Crystal	Case	Theory	Remark	ω(O-H), harmonic stretch [1/cm]	Oxygen–hydrogen bond length [Å]	q$_{Bader}$(H) [e]
H_i in a-InGaZnO$_{4}$	charge +1, as a hydroxyl whose O is bonded to Ga at 1.98 Å, In at 2.20 Å, Zn at 2.30 Å, with the next O 2.14 Å from H	r2SCAN	a learned potential made the glass; this method's wavenumbers just missed their lab check	3664	0.969	0.58
a-In-Ga-Zn-O (In:Ga:Zn = 1:4:1) containing an H_i defect	charge +1, as a hydroxyl whose O is bonded to Zn at 1.90 Å, Zn at 1.95 Å, Ga at 2.26 Å, with the next O 1.58 Å from H	r2SCAN	a learned potential made the glass; this method's wavenumbers just missed their lab check	2920	1.005	0.63